monoclinic MgHfZr2N4 (P2/m, no. 10) / DFT-r2SCAN / interband ε2 (3 eV) 1.4 / interband ε2 (5 eV) 3.3
orthorhombic RuI2Br (Amm2, no. 38) / r²SCAN+rVV10 / nearest neighbours (Ru–Br) 2.50 Å / nearest neighbours (Ru–I) 2.64 Å
tetragonal ScNi4Si2 (P42/mnm, no. 136) / DFT-r2SCAN / absorption of a small sphere in water (400 to 700 nm) 20 μm²/μm³ / absorption of a small sphere in water (700 to 1350 nm) 4.7 μm²/μm³
rhombohedral Ti3IrS6 (R-3, no. 148) / DFT-r2SCAN / calculated band gap 0.00 eV